DFT results

* CsK2NpO5 in Immm: r2SCAN meta-GGA Np–O nearest-neighbor distance 1.94 angstrom, K–O nearest-neighbor distance 2.70 angstrom, Cs–O nearest-neighbor distance 3.23 angstrom
* CsAcTa2O7 in P4/mmm: r2SCAN meta-GGA Ta–O nearest-neighbor distance 1.78 angstrom, Ac–O nearest-neighbor distance 2.75 angstrom, Cs–O nearest-neighbor distance 3.22 angstrom